Simulation summary

amorphous Ga-Zn oxide (Ga:Zn = 2:1), Zn atom (bonded to 4 O at 1.90 to 2.12 Å), defect-free, quenched sample 3 by DFT-r2SCAN (remark: such values missed their lab check; a learned potential made the glass) → quadrupole coupling C_Q of ⁶⁷Zn 29.9 MHz, field-gradient asymmetry η 0.53
amorphous gallium-zinc oxide (1:5 Ga:Zn), Zn atom (bonded to 4 O; 3.80 Å from the defect) at an O vacancy holding one H (charge +1; as H on metal; the missing O was bonded to 2 Ga and 1 Zn; nearest metals Ga at 1.9 Å, Ga at 2.0 Å, Zn at 2.6 Å, Zn at 3.0 Å and Zn at 3.4 Å) by LAK on r2SCAN geometries (remark: such values missed their lab check; a learned potential made the glass) → quadrupole coupling C_Q of ⁶⁷Zn -8.2 MHz
amorphous InGaZnO4, Zn atom (bonded to 4 O; 2.52 Å from the defect) at interstitial H (charge +1; as a hydroxyl; nearest metals In at 2.5 Å, Zn at 2.5 Å, Zn at 2.5 Å, Ga at 2.8 Å and Zn at 3.1 Å) by DFT-r2SCAN (remark: such values missed their lab check; a learned potential made the glass) → quadrupole coupling C_Q of ⁶⁷Zn 13.7 MHz, field-gradient asymmetry η 0.58
a-In–Ga–Zn–O with cation ratio In:Ga:Zn = 10:1:1, Zn atom (bonded to 4 O at 1.89 to 1.96 Å), defect-free, quenched sample 6 by DFT-r2SCAN (remark: such values missed their lab check; a learned potential made the glass; the sign means little, as η is near 1) → quadrupole coupling C_Q of ⁶⁷Zn 20.0 MHz, field-gradient asymmetry η 0.95
a-In–Ga–Zn–O with cation ratio In:Ga:Zn = 5:1:3, Zn atom (bonded to 4 O; 2.78 Å from the defect) at an O vacancy with one H 3.8 Å away (charge -1; as H on metal; the missing O was bonded to 1 Ga and 2 Zn; the metals nearest to the vacant site are In at 1.6 Å, In at 1.8 Å, Zn at 1.9 Å, Zn at 3.5 Å and In at 3.6 Å) by HSE06 on r2SCAN geometries (remark: such values missed their lab check; a learned potential made the glass; it may ionize in a larger cell; metals trap two of the electrons, and in HSE06 such forms are almost never as stable as charge +1) → quadrupole coupling C_Q of ⁶⁷Zn 26.0 MHz
amorphous In-Ga-Zn oxide (In:Ga:Zn = 1:1:4), Zn atom (neighbours O at 1.96, 1.98 and 1.99 Å; H at 1.64 Å; nearest metal Zn at 2.97 Å; 1.64 Å from the defect) at interstitial H (charge -1; as H on metal; nearest metals Zn at 1.6 Å, Zn at 1.7 Å, Ga at 3.0 Å, Ga at 3.1 Å and Zn at 3.6 Å) by LAK on r2SCAN geometries (remark: such values missed their lab check; a learned potential made the glass; usually not the lowest form at this charge) → quadrupole coupling C_Q of ⁶⁷Zn -5.9 MHz, field-gradient asymmetry η 0.71
amorphous In-Ga-Zn oxide (In:Ga:Zn = 3:2:1), Zn atom (bonded to 4 O; to 5 O without the defect; 3.63 Å from the defect) at interstitial H (charge +1; as a hydroxyl; nearest metals Zn at 2.4 Å, In at 2.6 Å, Zn at 2.8 Å, Ga at 3.2 Å and Ga at 3.4 Å) by DFT-r2SCAN (remark: such values missed their lab check; a learned potential made the glass; the sign means little, as η is near 1) → quadrupole coupling C_Q of ⁶⁷Zn -16.1 MHz, field-gradient asymmetry η 0.91
amorphous gallium-zinc oxide (1:1 Ga:Zn), Zn atom (bonded to 4 O; 2.43 Å from the defect) at an O vacancy holding one H (charge +1; as H on metal; the missing O was bonded to 1 Ga and 3 Zn; nearest metals Zn at 1.9 Å, Zn at 1.9 Å, Ga at 2.0 Å, Zn at 2.4 Å and Zn at 3.7 Å) by LAK on r2SCAN geometries (remark: such values missed their lab check; a learned potential made the glass) → quadrupole coupling C_Q of ⁶⁷Zn 43.1 MHz
amorphous indium-zinc oxide (1:5 In:Zn), Zn atom (bonded to 4 O at 1.95 to 2.04 Å), defect-free, quenched sample 4 by HSE06 on r2SCAN geometries (remark: such values missed their lab check; a learned potential made the glass) → quadrupole coupling C_Q of ⁶⁷Zn 18.4 MHz
amorphous In-Ga-Zn oxide (In:Ga:Zn = 2:3:1), Zn atom (bonded to 4 O; 4.00 Å from the defect) at interstitial H (charge -1; as H on metal; nearest metals Ga at 1.6 Å, Ga at 2.3 Å, Ga at 2.5 Å, Ga at 2.7 Å and Ga at 3.0 Å) by DFT-r2SCAN (remark: such values missed their lab check; a learned potential made the glass; usually not the lowest form at this charge) → quadrupole coupling C_Q of ⁶⁷Zn 20.7 MHz, field-gradient asymmetry η 0.85
amorphous indium-zinc oxide (1:2 In:Zn), Zn atom (bonded to 4 O at 1.92 to 2.07 Å) (the higher in coupling of 2 such), defect-free, quenched sample 4 by HSE06 on r2SCAN geometries (remark: such values missed their lab check; a learned potential made the glass; the sign means little, as η is near 1) → quadrupole coupling C_Q of ⁶⁷Zn 22.4 MHz
amorphous indium-zinc oxide (2:1 In:Zn), Zn atom (bonded to 4 O; to 5 O without the defect; 2.87 Å from the defect) at interstitial H (charge -1; as H on metal; nearest metals In at 1.8 Å, In at 2.0 Å, Zn at 2.9 Å, Zn at 3.1 Å and In at 3.4 Å) by HSE06 on r2SCAN geometries (remark: such values missed their lab check; a learned potential made the glass; usually not the lowest form at this charge; the sign means little, as η is near 1) → quadrupole coupling C_Q of ⁶⁷Zn -24.0 MHz
a-In–Ga–Zn–O with cation ratio In:Ga:Zn = 1:2:1, Zn atom (bonded to 5 O; 2.76 Å from the defect) at interstitial H (charge -1; as a hydroxyl; nearest metals In at 2.5 Å, Zn at 2.6 Å, In at 2.7 Å, In at 2.7 Å and Zn at 2.8 Å) by DFT-r2SCAN (remark: such values missed their lab check; a learned potential made the glass; it may ionize in a larger cell; metals trap two of the electrons, and in HSE06 such forms are almost never as stable as charge +1; includes a lasting rearrangement of the glass) → quadrupole coupling C_Q of ⁶⁷Zn 27.5 MHz, field-gradient asymmetry η 0.77
a-In–Ga–Zn–O with cation ratio In:Ga:Zn = 5:1:6, Zn atom (bonded to 4 O; 3.45 Å from the defect) at an O vacancy holding one H (charge +1; as H on metal; the missing O was bonded to 3 In; nearest metals In at 2.1 Å, In at 2.3 Å, In at 2.5 Å, Zn at 3.4 Å and In at 3.5 Å) by HSE06 on r2SCAN geometries (remark: such values missed their lab check; a learned potential made the glass) → quadrupole coupling C_Q of ⁶⁷Zn 19.0 MHz
amorphous gallium-zinc oxide (5:1 Ga:Zn), Zn atom (bonded to 5 O; 3.89 Å from the defect) at an O vacancy (charge +2; the missing O was bonded to 3 Ga; nearest metals Ga at 1.9 Å, Ga at 2.6 Å, Ga at 2.8 Å, Ga at 3.0 Å and Ga at 3.0 Å) by DFT-r2SCAN (remark: such values missed their lab check; a learned potential made the glass; includes a lasting rearrangement of the glass) → quadrupole coupling C_Q of ⁶⁷Zn 30.1 MHz, field-gradient asymmetry η 0.20
amorphous gallium-zinc oxide (1:2 Ga:Zn), Zn atom (bonded to 4 O; 3.86 Å from the defect) at an O vacancy with one H 2.8 Å away (charge -1; as H on metal; the missing O was bonded to 3 Ga; the metals nearest to the vacant site are Ga at 1.5 Å, Ga at 1.6 Å, Ga at 2.5 Å, Zn at 3.3 Å and Zn at 3.7 Å) by HSE06 on r2SCAN geometries (remark: such values missed their lab check; a learned potential made the glass; metals trap two of the electrons, and in HSE06 such forms are almost never as stable as charge +1) → quadrupole coupling C_Q of ⁶⁷Zn 28.2 MHz
amorphous indium-zinc oxide (1:1 In:Zn), Zn atom (bonded to 4 O; 2.60 Å from the defect) at interstitial H (charge -1; as a hydroxyl; nearest metals Zn at 2.6 Å, Zn at 2.6 Å, In at 2.7 Å, In at 2.7 Å and Zn at 3.0 Å) by LAK on r2SCAN geometries (remark: such values missed their lab check; a learned potential made the glass; it may ionize in a larger cell; metals trap two of the electrons, and in HSE06 such forms are almost never as stable as charge +1; includes a lasting rearrangement of the glass) → quadrupole coupling C_Q of ⁶⁷Zn 19.8 MHz
a-In–Ga–Zn–O with cation ratio In:Ga:Zn = 1:3:2, Zn atom (bonded to 4 O; to 5 O without the defect; 2.27 Å from the defect) at an O vacancy holding one H (charge +1; as H on metal; the missing O was bonded to 2 Ga and 2 Zn; nearest metals Zn at 1.7 Å, Ga at 1.9 Å, Ga at 2.3 Å, Zn at 2.4 Å and Ga at 3.4 Å) by LAK on r2SCAN geometries (remark: such values missed their lab check; a learned potential made the glass) → quadrupole coupling C_Q of ⁶⁷Zn -16.0 MHz
amorphous indium-zinc oxide (1:3 In:Zn), Zn atom (bonded to 4 O; 2.83 Å from the defect) at interstitial H (charge -1; as a hydroxyl; nearest metals In at 2.4 Å, In at 2.5 Å, Zn at 2.6 Å, Zn at 2.8 Å and In at 3.0 Å) by HSE06 on r2SCAN geometries (remark: such values missed their lab check; a learned potential made the glass; it may ionize in a larger cell; metals trap two of the electrons, and in HSE06 such forms are almost never as stable as charge +1) → quadrupole coupling C_Q of ⁶⁷Zn 28.9 MHz
a-In–Ga–Zn–O with cation ratio In:Ga:Zn = 2:1:2, Zn atom (bonded to 5 O; 3.88 Å from the defect) at an O vacancy with one H 2.9 Å away (charge -1; as H on metal; the missing O was bonded to 2 Ga and 1 Zn; the metals nearest to the vacant site are In at 2.1 Å, In at 2.1 Å, Zn at 2.2 Å, Zn at 3.3 Å and Ga at 3.4 Å) by DFT-r2SCAN (remark: such values missed their lab check; a learned potential made the glass; it may ionize in a larger cell; metals trap two of the electrons, and in HSE06 such forms are almost never as stable as charge +1; includes a lasting rearrangement of the glass) → quadrupole coupling C_Q of ⁶⁷Zn -18.2 MHz, field-gradient asymmetry η 0.09
a-In–Ga–Zn–O with cation ratio In:Ga:Zn = 1:3:6, Zn atom (bonded to 4 O; 3.05 Å from the defect) at interstitial H (charge -1; as H on metal; nearest metals Zn at 1.7 Å, Zn at 1.7 Å, Zn at 3.1 Å, Zn at 3.1 Å and Zn at 3.3 Å) by LAK on r2SCAN geometries (remark: such values missed their lab check; a learned potential made the glass; usually not the lowest form at this charge) → quadrupole coupling C_Q of ⁶⁷Zn 19.9 MHz
a-In–Ga–Zn–O with cation ratio In:Ga:Zn = 2:1:3, Zn atom (bonded to 4 O; to 5 O without the defect; 2.41 Å from the defect) at an O vacancy (charge 0; the missing O was bonded to 3 In and 1 Zn; nearest metals In at 2.2 Å, In at 2.3 Å, Zn at 2.4 Å, Zn at 3.2 Å and Zn at 3.2 Å) by DFT-r2SCAN (remark: such values missed their lab check; a learned potential made the glass; it may ionize in a larger cell; includes a lasting rearrangement of the glass) → quadrupole coupling C_Q of ⁶⁷Zn 19.8 MHz, field-gradient asymmetry η 0.77
amorphous indium-zinc oxide (5:1 In:Zn), Zn atom (bonded to 4 O; 3.44 Å from the defect) at interstitial H (charge +1; as a hydroxyl; nearest metals Zn at 2.5 Å, In at 2.6 Å, In at 2.6 Å, In at 3.0 Å and Zn at 3.2 Å) by LAK on r2SCAN geometries (remark: such values missed their lab check; a learned potential made the glass) → quadrupole coupling C_Q of ⁶⁷Zn 23.2 MHz
a-In–Ga–Zn–O with cation ratio In:Ga:Zn = 4:1:1, Zn atom (bonded to 4 O at 1.90 to 2.05 Å), defect-free, quenched sample 6 by HSE06 on r2SCAN geometries (remark: such values missed their lab check; a learned potential made the glass) → quadrupole coupling C_Q of ⁶⁷Zn -15.4 MHz